Simulation summary

1. interstitial Ni in amorphous SrTiO3, q = +2 e, averaged over the simulation cells: DD-PBE0 on r²SCAN geometries (remark: not checked against measurements; a learned potential made the glass) barrier to migrate 10 Å from its lowest site 2.22 eV
2. 3C-carborundum (space group F-43m), substitutional nitrogen on the carbon site adjacent to a vacancy on the silicon sublattice, 3C polytype, charge -1, spin 1, about C3v symmetry, nucleus: Si with 4 C at 1.82 to 1.91 Å, 1.82 Å from the atom with the most spin, mean of 3 alike: DD-PBE0 on HSE06 geometries (remark: the isotropic part lacks core polarization) isotropic ²⁹Si hyperfine coupling a 11.8 MHz, axial ²⁹Si hyperfine coupling b (A∥ = a + 2b) 0.10 MHz
3. lanthanum(III) oxide (space group P-3m1), A-type phase, stretched along [2-1-10] under uniaxial stress: r²SCAN (remark: past the first instability in r2SCAN) transverse strain (along [01-10], at 22.5% tensile strain) -6.8 %, transverse strain (along [01-10], at 25% tensile strain) -6.4 %, transverse strain (along [01-10], at 27.5% tensile strain) -3.5 %
4. the reaction BH2OCH(CH2N(CH3)2)(CH3)* → BHOCH(CH2N(CH3)2)(CH3)* + H* on Ni(111): optB88-vdW//rev-vdW-DF2 (remark: the same calculation in rev-vdW-DF2 missed its lab check; a lower, chelated state may have been missed) activation barrier from the adsorbed reactant 0.03 eV
5. clean (-111) facet of m-HfO2, ligand transfer O* + Hacnac → O-H* + acnac* (acnac = 4-iminopent-2-en-2-olate), which hands acnac to a top Hf atom (originally bonded to 6 O), 1.31 nm² slab cell: ωB97M-V//r²SCAN+rVV10 (remark: not checked against measurements; the barrier may be largely the molecule's release from another site) activation barrier (from the adsorbed state) 0.47 eV, transition-state energy (relative to the separated reactants) -1.83 eV, reverse barrier 0.64 eV
6. amorphous phase of In-Ga-Zn-O with 1:4:1 cation stoichiometry, O atom (of a hydroxyl; neighbours Zn at 2.09 Å (which has 4 O), In at 2.13 Å (5 O), Zn at 2.22 Å (5 O); H at 1.041 Å; 1.04 Å from the defect) at interstitial H (charge -1; as a hydroxyl; nearest metals Zn at 2.4 Å, Ga at 2.5 Å, In at 2.6 Å, Zn at 2.7 Å and Zn at 2.7 Å): r²SCAN (remark: such values missed their lab check; a learned potential made the glass; it may ionize in a larger cell; metals trap two of the electrons, and in HSE06 such forms are almost never as stable as charge +1) quadrupole coupling C_Q of ¹⁷O -2.16 MHz, field-gradient asymmetry η 0.18
7. FeF3(01-12) at its fivefold site, reaction Fe* + 3 F* + 2 Sn(acac)2(g) → Fe vacancy + FeF(acac)2(g) + 2 SnF(acac)(g) at a top Fe atom (originally bonded to 5 F), 1.33 nm² cell: HSE06-D3(BJ)//r²SCAN+rVV10 (remark: r2SCAN+rVV10 missed its lab check on which materials etch) overall reaction energy per atom removed 2.74 eV
8. reaction Ru(CH3C(O)CHC(CH2)O)(acac)(CO)2* → Ru(acac)(CO)2* + CH3C(O)CHC(CH2)O* on Ru(0001), acac: acetylacetonate: harmonic transition-state theory on RPBE//rev-vdW-DF2 (remark: the barrier may be far too high, as the top wasn't joined to the reactant; no saddle, as the path falls straight to the products) log10 of the forward rate constant in s⁻¹ (200 °C) 6.7, log10 of the forward rate constant in s⁻¹ (300 °C) 7.8, log10 of the forward rate constant in s⁻¹ (400 °C) 8.5
9. alpha-Al2O3 (space group R-3c), Zn on Al's site next to Zn on Al's site, charge -1, spin 1/2, about C1 symmetry, nucleus: O with 3 Al at 1.83 to 1.96 Å and 1 Zn at 2.14 Å, 2.48 Å from the atom with the most spin: DD-PBE0 on HSE06 geometries (remark: HSE06, which gave the structure, may spread the hole too far) isotropic ¹⁷O hyperfine coupling a -21.3 MHz, axial ¹⁷O hyperfine coupling b (A∥ = a + 2b) -20.7 MHz, quadrupole coupling eQVzz/h of ¹⁷O 2.17 MHz, net spin on the atom (in its Voronoi cell) 0.119 electrons
10. orthorhombic lead zirconium oxide, ruthenium interstitial, Δμi = 0 for all elements, relative to the elemental phases: HSE06 (remark: a lower state may be missing; an unsure finite-size correction; a hybrid suits this metal reservoir poorly; not checked against measurements) formation energy with Fermi level at valence band top (charge +5) -5.39 eV
11. reaction TiCp2(NH)* + H* → TiCp(NH)* + CpH* on N/Ti-terminated TiN(100): harmonic transition-state theory on optB88-vdW//rev-vdW-DF2 (remark: the same calculation in rev-vdW-DF2 missed its lab check on barriers; only an estimate, as no saddle converged) log10 of the forward rate constant in s⁻¹ (200 °C, per site at unit coverages) 4.4, log10 of the forward rate constant in s⁻¹ (300 °C, per site at unit coverages) 6.1, log10 of the forward rate constant in s⁻¹ (400 °C, per site at unit coverages) 7.3, log10 of the backward rate constant in s⁻¹ (300 °C, per site at unit coverages) 10.4
12. N2 on Ir(100): RPBE//rev-vdW-DF2 (remark: the same calculation in rev-vdW-DF2 missed its lab check) adsorption energy (negative if bound) -0.28 eV, formation energy (against NH3(g) and H2(g)) 1.33 eV
13. zinc and tungsten co-doped zinc blende GaN, 12.5 at.% Zn and 4.17 at.% W on the cation sublattice, zero stress, one Ga40Zn6W2N48 special quasirandom structure (SQS): r²SCAN+rVV10 (remark: not checked against measurements) lattice constant a 4.518 Å
14. dissociation of adsorbed Al(CH3)2Cl into adsorbed Al(CH3)2 and Cl on Co(0001): harmonic transition-state theory on optB88-vdW//rev-vdW-DF2 (remark: the same calculation in rev-vdW-DF2 missed its lab check on barriers; it probably has a faster way to split; only an estimate, as no saddle converged; a reactant or product has no intact minimum; further bonds break past the saddle) log10 of the backward rate constant in s⁻¹ (300 °C, per site at unit coverages) 1.3
15. diamond cubic elemental silicon (space group Fd-3m), substitutional gold atom adjacent to a substitutional germanium atom, net spin moment: 3 μB for charge 0, 2 μB for charge -1, metastable defect configuration for charge -1: DD-r²SCAN (remark: the spin is unsure; the pair isn't bound at some charges; from an extrapolated curve; such barriers missed their lab check, and real ones can be far lower) classical capture barrier from the configuration-coordinate curves (electron capture at charge 0) 0.12 eV, classical capture barrier from the configuration-coordinate curves (hole capture at charge -1) 0.72 eV
16. InGaZnO4 (amorphous, quench rate = 3 K/ps), nearest metal to an H on metal at interstitial H (charge -1): LAK ΔSCF on r²SCAN geometries (remark: not checked against measurements; a learned potential made the glass; without the cell's charged background, about 0.2 eV higher per unit of positive charge; some sites include a lasting rearrangement of the glass; most sites probably have a lower form) core-level Ga 2p binding-energy shift (relative to its element's mean in the defect-free film, mean over 7 sites where that is Ga) -0.24 eV, core-level Ga 2p binding-energy shift (relative to its element's mean in the defect-free film, lowest of 7 sites where that is Ga) -0.42 eV, core-level Ga 2p binding-energy shift (relative to its element's mean in the defect-free film, highest of 7 sites where that is Ga) -0.09 eV, core-level Zn 2p binding-energy shift (relative to its element's mean in the defect-free film, mean over 16 sites where that is Zn) -0.05 eV, core-level Zn 2p binding-energy shift (relative to its element's mean in the defect-free film, lowest of 16 sites where that is Zn) -0.54 eV, core-level Zn 2p binding-energy shift (relative to its element's mean in the defect-free film, highest of 16 sites where that is Zn) 0.37 eV
17. reaction 2 Mo(C6H6)2(g) + (CH3)3CNH2(g) → Mo2N(s) + 5/2 C6H6(g) + CH3C(CH2)CH3(g) + 3 CH2CCH2(g): rev-vdW-DF2 (remark: this method missed its lab check, putting depositions too far uphill) electronic reaction energy 2.03 eV, reaction free energy with each gas at 1 bar (200 °C) -1.52 eV, reaction free energy with each gas at 1 bar (300 °C) -2.18 eV, reaction free energy with each gas at 1 bar (400 °C) -2.84 eV
18. monolayer Ga2Se2Te in the α-In2Se3 structure with atomic sequence Se–Ga–Te–Ga–Se from bottom to top, octahedral-metal form with centred middle anion (AbCaB), at the polar phase's lattice: r²SCAN+rVV10 (remark: not checked against measurements; rough, as the gap is nearly or fully closed; the gap closes away from the polar form, so it's sensitive to the k-mesh; the polar form is unstable) energy relative to the polar form 192.53 meV per 5-atom cell
19. amorphous oxide of In and Zn in the atomic ratio 1:5, Zn atom (bonded to 4 O; 3.80 Å from the defect) at an O vacancy holding two H (charge 0; as two H on metals; the missing O was bonded to 4 Zn; nearest metals Zn at 1.7 Å, Zn at 2.0 Å, Zn at 2.1 Å, Zn at 2.6 Å and In at 3.1 Å): r²SCAN (remark: such values missed their lab check; a learned potential made the glass) quadrupole coupling C_Q of ⁶⁷Zn 32.3 MHz, field-gradient asymmetry η 0.52
20. ZB indium monophosphide, antisite indium on the phosphorus sublattice, lowest-energy structure taken separately for each charge: HSE06 (remark: the spin is unsure) transition level above the valence band top at a hydrostatic volume change of -1.5% (0/-1) 0.996 eV, transition level above the valence band top at a hydrostatic volume change of +1.5% (0/-1) 0.989 eV, transition level above the valence band top at -2% biaxial strain in the (001) plane in the most favourable orientation (0/-1) 0.979 eV, transition level above the valence band top at +2% biaxial strain in the (001) plane in the most favourable orientation (0/-1) 0.832 eV, transition level above the valence band top at -1% strain under uniaxial stress along [110] in the most favourable orientation (0/-1) 0.913 eV, transition level above the valence band top at +1% strain under uniaxial stress along [110] in the most favourable orientation (0/-1) 0.980 eV
21. unsupported 6-cation-layer Hf0.5Zr0.5O2 (100) slab cleaved from the antipolar Pbca phase, hkl relative to a 10.0 Å × 5.2 Å × 5.1 Å cell, alternating Hf and Zr cation planes, each surface covered with 2 HCl per 27 Å² cell: HSE06 on r²SCAN+rVV10 geometries (remark: not checked against measurements; sensitive to the arrangement of H) magnitude of the difference between its faces' vacuum levels 0.00 eV
22. N vacancy close to the Si(111)/Si3N4 interface, a-Si3N4 side, 5.4 Å from interface 1, site with 3 Si nearest neighbors: HISS (remark: one site in one model; the defect moves or rebonds away from this site; the same calculation in HSE06 missed its lab check) effective correlation energy U (charge 0) -1.32 eV
23. alpha-germanium, carbon interstitial, at the measured lattice, charge +1, spin 1/2, about C2v symmetry, nucleus: Ge with 4 Ge at 2.39 to 2.45 Å, 3.53 Å from the atom with the most spin, mean of 2 alike: PBEsol on HSE06 geometries (remark: the isotropic part lacks core polarization) isotropic ⁷³Ge hyperfine coupling a -15.3 MHz, axial ⁷³Ge hyperfine coupling b (A∥ = a + 2b) -2.23 MHz
24. zirconium boride (space group P6/mmm), Cd solute, chemical-potential range limited by precipitation of the pure elements or by vacancies forming spontaneously, without other compounds as competing phases: r²SCAN (remark: not checked against measurements; may not be converged with the cell's size; this route is in doubt) equilibrium activation energy of diffusion as an interstitial, from its most stable site (Zr-rich) 10.96 eV, equilibrium activation energy of diffusion as an interstitial, from its most stable site (B-rich) 13.31 eV
25. O vacancy in the interfacial region of orthorhombic Hf0.5Zr0.5O2(100) on amorphous Al2O3, a-Al2O3 side, 1.9 Å from interface 2, site with 3 Al nearest neighbors: TASK (remark: one site in one model; not converged with the cell's size; a lower structure may be missing; the same calculation in HSE06 missed its lab check) transition level above valence band of orthorhombic Hf0.5Zr0.5O2 (+2/0) 3.38 eV
26. α-AlF3(01-12) at its sixfold-coordinated site, reaction Al* + 3 F* + CH3COOH(g) → Al vacancy + AlF2(CH3COO)(g) + HF(g) at a top Al atom (originally bonded to 6 F), 1.92 nm² slab cell: RPBE//r²SCAN+rVV10 (remark: r2SCAN+rVV10 missed its lab check on which materials etch) overall reaction energy per atom removed 3.01 eV
27. elementary step Ni(CH2CHCH2)2* → Ni(CH2CHCH2)* + CH2CHCH2* over the Si termination of NiSi2(111) in the presence of preadsorbed hydrogen (7.8 atoms/nm²), slab cell with a surface area of 1.15 nm²: harmonic transition-state theory on optB88-vdW//rev-vdW-DF2 (remark: the same calculation in rev-vdW-DF2 missed its lab check on clean surfaces' barriers; may be too fast, as any rise to the separated fragments isn't counted) log10 of the reaction probability per collision from the gas (300 °C, if the layer doesn't block it) 0.0
28. amorphous oxide of In and Zn in the atomic ratio 1:1, Zn atom (bonded to 4 O; 3.66 Å from the defect) (the higher in coupling of 2 such) at an O vacancy holding one H (charge -1; as H on metal; the missing O was bonded to 1 In and 2 Zn; nearest metals Zn at 1.7 Å, Zn at 1.9 Å, In at 2.1 Å, Zn at 3.3 Å and Zn at 3.5 Å): r²SCAN (remark: such values missed their lab check; a learned potential made the glass; it may ionize in a larger cell; metals trap two of the electrons, and in HSE06 such forms are almost never as stable as charge +1) quadrupole coupling C_Q of ⁶⁷Zn -14.4 MHz, field-gradient asymmetry η 0.32
29. inward diffusion of Cl at the Si-terminated PtSi(011) surface, axes b < a < c, 1.3 Cl atoms/nm², from its most stable site on the surface to that 2.37 to 4.73 Å deep: RPBE + harmonic transition-state theory on rescaled rev-vdW-DF2 geometries and vibrations (remark: not checked against measurements; rough, as the saddle is mainly a motion of other atoms; the saddle leads to a state with a displaced host atom) log10 of the rate constant in s⁻¹ (200 °C) -60.5, log10 of the rate constant in s⁻¹ (300 °C) -47.8, log10 of the rate constant in s⁻¹ (400 °C) -39.0
30. Ta-doped In2O3 (Ia-3, 4.8×10²⁰ cm⁻³, 1.56% of In sites substituted), periodic dopant array (neutral), site among 6 O, lattice not relaxed for doping (undoped r2SCAN), site symmetry 2: r²SCAN (remark: the same calculation in HSE06 missed its lab check; another form is close in energy, and other methods may prefer it) change from spin-orbit coupling in the optical effective mass (undoped host with as many electrons in rigid bands) 0.0 %
31. vacant C site near the interface of SiO2 on 4H-SiC(1-100), 4H-SiC region, 3.7 Å from interface no. 1, 4 Si in the site's first coordination shell: r²SCAN (remark: one site in one model; shallow levels aren't counted) stable charge with the Fermi level at the VBM of 4H-SiC 2 e, stable charge with the Fermi level at the CBM of 4H-SiC -2 e
32. magnesium aluminium oxide spinel, substitutional potassium on the magnesium site: HSE06 (remark: a charge may not be stable; a further charge may be stable; not checked against measurements) highest stable charge 3 e